Simulation summary

RbPd$_{3}$O$_{6}$ (#12) was studied in r2SCANh (remark: the magnetic order is undecided), where its magnetic moment equals 0.00 μ_B/atom.
Within r2SCAN+rVV10, the (2-1-16) Ag$_{3}$SnTe$_{3}$ surface (#148) is found to have an E$_{surf}$ of 0.42 J/m2.
Ca$_{2}$PdH$_{4}$ (#62) was studied in HSEsol, where its formation energy from the elements equals -0.68 eV per atom.
Within r2SCAN+rVV10, BaTe$_{3}$ (#113) is found to have an incompressibility of 29 GPa.